Simulation summary

Hf$_2$Al (Cmcm) by GGA-PBEsol => E$_{form}$ -0.25 eV/atom
NbRhAu (I4mm) by HSE12s => calculated band-gap energy 0.00 eV
NbWPtCu (Pmm2), at 4 GPa by HSE => calculated band-gap energy 0.00 eV
C$_6$H$_5$FN$_2$ (P$\bar{1}$), P = 3 GPa by r2SCAN+D4 (remark: doubtful) => conduction-band effective mass 4.63 m₀
tantalum monosulfide (P6$_3$/mmc) by HSEsol => DOS near E$_F$ (about ±0.2 eV) 0.448 states/eV per atom, ⟨v$_F$⟩ 8.276 10⁵ m/s
PbIr$_2$S$_6$ (P$\bar{3}$1m) by HSE => DOS near E$_F$ (about ±0.2 eV) 0.734 states/eV per atom
TaMnRhPt (Pmmm), moments aligned in the same direction by LDA => maximum local spin moment 2.093 Bohr magnetons
CdPb$_3$SSe$_3$ (Imm2), Imm2 configuration, 50% heteroatomic pairs by r²SCAN => strong optical absorption onset E$_{onset}$ at 10 μm⁻¹ 1.852 eV, reflectivity R(λ = 589 nm) 44.56 %, index of refraction at 589 nm 4.835, optical extinction coefficient at a wavelength of 589 nm 0.915, index of refraction at 193 nm 0.981, optical extinction coefficient at a wavelength of 193 nm 1.668
Ti$_5$Ru$_3$ (P4/mmm) by HSE12s => DOS near E$_F$ (about ±0.2 eV) 0.557 states/eV per atom
TaW$_6$Ru (P4/mmm) by r²SCAN => E$_{form}$ 0.04 eV/atom
Nb$_2$Ni$_3$Si$_4$ (P$\bar{3}$m1) by MACE-MPA-0 (machine-learned potential) => VRH shear modulus G 45.94 GPa, Hill Young's modulus E$_H$ 126.4 GPa, single-crystal elastic constant C11 217.9 GPa, single-crystal elastic constant C12 114.6 GPa, single-crystal elastic constant C13 149.8 GPa, single-crystal elastic constant C33 291.8 GPa
LiAgScAlS$_4$ (I$\bar{4}$) by r²SCAN => mean atomic volume 21.9 Å³/atom
PbTiGeO$_5$ (C2/c), P = 8 GPa by GGA-PBEsol => strong optical absorption onset E$_{onset}$ at 10 μm⁻¹ 2.676 eV, reflectivity R(λ = 589 nm) 22.79 %, index of refraction at 589 nm 2.826, optical extinction coefficient at a wavelength of 589 nm 0.028, index of refraction at 193 nm 2.170, optical extinction coefficient at a wavelength of 193 nm 1.143
AgAs2BiSe6, sheet by HSE06@PBE (remark: doubtful) => ionization potential 6.23 eV
Hf4Te5S (C2/m) by BEEF-vdW (remark: doubtful: it includes the strain energy of another functional's geometry) => E$_{form}$ -0.83 eV/atom
Al4As3Sb (R3m) by r²SCAN => mass density 3.857 g/cm³, average nearest-neighbor distance 2.481 angstrom, a-axis lattice constant 4.102 angstrom, unit-cell edge length c 40.28 angstrom, ⟨d$_{NN}$⟩ (Al site, 4-fold coordination) 2.515 angstrom